First-principles data

Crystal	System	Functional	Remark	Initial-state ΔBE(O 1s) vs. the O mean in the defect-free film [eV]	Initial-state contribution to the O 1s binding energy shift, referenced to the same atom with no defect present [eV]
low-density amorphous structure of InGaZnO4 at 5.53 grams per cubic centimetre	O atom (of a hydroxyl; neighbours Ga at 1.88 Å (which has 4 O), In at 2.18 Å (5 O); H at 0.988 Å; 0.99 Å from the defect) at interstitial H (charge +1; as a hydroxyl; nearest metals Ga at 2.3 Å, In at 2.8 Å, In at 2.9 Å, In at 3.2 Å and In at 3.3 Å)	r2SCAN	not checked against measurements; a learned potential made the glass; without the cell's charged background, about 0.2 eV higher per unit of positive charge; with the core hole its sign may differ	0.67	1.21
amorphous In-Zn mixed oxide with a molar In-to-Zn ratio of 1:1	O atom (neighbours Zn at 2.02 Å (which has 4 O), In at 2.08 Å (5 O), In at 2.12 Å (5 O), In at 2.32 Å (6 O); 2.94 Å from the defect) at an O vacancy holding one H (charge +1; as H on metal; the missing O was bonded to 4 In; nearest metals In at 2.1 Å, In at 2.2 Å, In at 2.8 Å, Zn at 3.2 Å and In at 3.2 Å)	r2SCAN	not checked against measurements; a learned potential made the glass; includes a lasting rearrangement of the glass; without the cell's charged background, about 0.2 eV higher per unit of positive charge; with the core hole its sign may differ	0.14	0.62
amorphous multicomponent oxide with In, Ga and Zn cations in a mole ratio of 4:2:3	O atom (bonded to 2 In and 1 Ga; 3.17 Å from the defect) at an O vacancy (charge +2; the missing O was bonded to 1 In, 1 Ga and 1 Zn; nearest metals Zn at 2.2 Å, In at 2.2 Å, Ga at 2.3 Å, Zn at 3.3 Å and In at 3.4 Å)	r2SCAN	not checked against measurements; a learned potential made the glass; without the cell's charged background, about 0.2 eV higher per unit of positive charge; with the core hole its sign may differ	0.20	0.15
amorphous multicomponent oxide with In, Ga and Zn cations in a mole ratio of 2:2:1	O atom (bonded to 1 In and 2 Ga; 2.66 Å from the defect) at interstitial H (charge +1; as a hydroxyl; nearest metals Ga at 2.3 Å, Zn at 2.6 Å, Ga at 2.9 Å, In at 3.1 Å and Ga at 3.2 Å)	r2SCAN	not checked against measurements; a learned potential made the glass; includes a lasting rearrangement of the glass; without the cell's charged background, about 0.2 eV higher per unit of positive charge; with the core hole its sign may differ	0.61	-0.07
Ga2O3 in the amorphous phase	O atom (bonded to 3 Ga; 2.65 Å from the defect) (the lower in shift of 2 such) at interstitial H (charge -1; as H on metal; nearest metals Ga at 1.6 Å, Ga at 2.8 Å, Ga at 2.9 Å, Ga at 3.0 Å and Ga at 3.2 Å)	r2SCAN	not checked against measurements; a learned potential made the glass; usually not the lowest form at this charge; without the cell's charged background, about 0.2 eV higher per unit of positive charge; with the core hole its sign may differ	-0.22	-0.21
amorphous multicomponent oxide with In, Ga and Zn cations in a mole ratio of 1:1:2	O atom (bonded to 3 In and 1 Ga; 2.96 Å from the defect) at an O vacancy holding one H (charge +1; as H on metal; the missing O was bonded to 3 In and 1 Zn; nearest metals Zn at 1.9 Å, In at 2.2 Å, In at 2.3 Å, In at 2.7 Å and Zn at 3.6 Å)	r2SCAN	not checked against measurements; a learned potential made the glass; includes a lasting rearrangement of the glass; without the cell's charged background, about 0.2 eV higher per unit of positive charge; with the core hole its sign may differ	0.75	0.04
amorphous multicomponent oxide with In, Ga and Zn cations in a mole ratio of 2:1:1	O atom (bonded to 1 In, 2 Ga and 1 Zn; 3.52 Å from the defect) at interstitial H (charge +1; as a hydroxyl; nearest metals Zn at 2.5 Å, Ga at 2.5 Å, In at 2.6 Å, Ga at 2.7 Å and In at 2.8 Å)	r2SCAN	not checked against measurements; a learned potential made the glass; without the cell's charged background, about 0.2 eV higher per unit of positive charge; with the core hole its sign may differ	0.10	-0.08
amorphous multicomponent oxide with In, Ga and Zn cations in a mole ratio of 2:1:2	O atom (bonded to 1 In, 2 Ga and 1 Zn; to 2 Ga and 1 Zn without the defect; 3.94 Å from the defect) at interstitial H (charge -1; as a hydroxyl; nearest metals Zn at 2.3 Å, In at 2.5 Å, Zn at 2.5 Å, In at 2.6 Å and Ga at 2.7 Å)	r2SCAN	not checked against measurements; a learned potential made the glass; it may ionize in a larger cell; metals trap two of the electrons, and in HSE06 such forms are almost never as stable as charge +1; includes a lasting rearrangement of the glass; without the cell's charged background, about 0.2 eV higher per unit of positive charge; with the core hole its sign may differ	0.21	0.10
amorphous multicomponent oxide with In, Ga and Zn cations in a mole ratio of 1:3:2	O atom (bonded to 1 Ga and 2 Zn; 3.36 Å from the defect) at interstitial H (charge -1; as a hydroxyl; nearest metals Zn at 2.4 Å, Zn at 2.5 Å, Ga at 2.5 Å, Zn at 2.8 Å and In at 3.1 Å)	r2SCAN	not checked against measurements; a learned potential made the glass; metals trap two of the electrons, and in HSE06 such forms are almost never as stable as charge +1; includes a lasting rearrangement of the glass; without the cell's charged background, about 0.2 eV higher per unit of positive charge; with the core hole its sign may differ	-0.20	-0.07
amorphous In-Ga mixed oxide with a molar In-to-Ga ratio of 3:1	O atom (bonded to 2 In and 1 Ga; 3.75 Å from the defect) at interstitial H (charge -1; as a hydroxyl; nearest metals In at 2.6 Å, Ga at 2.8 Å, Ga at 2.8 Å, In at 2.9 Å and Ga at 3.0 Å)	r2SCAN	not checked against measurements; a learned potential made the glass; it may ionize in a larger cell; metals trap two of the electrons, and in HSE06 such forms are almost never as stable as charge +1; without the cell's charged background, about 0.2 eV higher per unit of positive charge; with the core hole its sign may differ	-0.12	-0.04
amorphous Ga-Zn mixed oxide with a molar Ga-to-Zn ratio of 1:5	O atom (bonded to 4 Zn; 3.01 Å from the defect) at an O vacancy holding one H (charge +1; as H on metal; the missing O was bonded to 2 Ga and 1 Zn; nearest metals Ga at 1.7 Å, Zn at 1.8 Å, Ga at 3.0 Å, Zn at 3.5 Å and Zn at 3.5 Å)	r2SCAN	not checked against measurements; a learned potential made the glass; includes a lasting rearrangement of the glass; without the cell's charged background, about 0.2 eV higher per unit of positive charge; with the core hole its sign may differ	0.16	0.06
amorphous In-Ga mixed oxide with a molar In-to-Ga ratio of 2:1	O atom (bonded to 2 In and 1 Ga; to 3 In and 1 Ga without the defect; 1.81 Å from the defect) at interstitial H (charge +1; as a hydroxyl; nearest metals Ga at 2.4 Å, In at 2.4 Å, Ga at 2.6 Å, Ga at 2.6 Å and In at 2.8 Å)	r2SCAN	not checked against measurements; a learned potential made the glass; includes a lasting rearrangement of the glass; without the cell's charged background, about 0.2 eV higher per unit of positive charge; with the core hole its sign may differ	0.02	0.15
amorphous In-Ga oxide (In:Ga = 1:1)	O atom (bonded to 1 In and 2 Ga; 2.51 Å from the defect) (the lower in shift of 2 such) at interstitial H (charge -1; as H on metal; nearest metals Ga at 1.6 Å, In at 1.9 Å, Ga at 2.7 Å, In at 2.9 Å and Ga at 3.0 Å)	r2SCAN	not checked against measurements; a learned potential made the glass; usually not the lowest form at this charge; without the cell's charged background, about 0.2 eV higher per unit of positive charge; with the core hole its sign may differ	-0.07	-0.21
amorphous In-Zn mixed oxide with a molar In-to-Zn ratio of 2:1	O atom (bonded to 2 In and 1 Zn; to 3 In and 1 Zn without the defect; 2.67 Å from the defect) at an O vacancy holding one H (charge -1; as H on metal; the missing O was bonded to 3 In; nearest metals In at 2.0 Å, In at 2.0 Å, In at 2.2 Å, In at 3.3 Å and In at 3.8 Å)	r2SCAN	not checked against measurements; a learned potential made the glass; the structure isn't a minimum in HSE06; it may ionize in a larger cell; metals trap two of the electrons, and in HSE06 such forms are almost never as stable as charge +1; includes a lasting rearrangement of the glass; without the cell's charged background, about 0.2 eV higher per unit of positive charge; with the core hole its sign may differ	-0.51	-0.29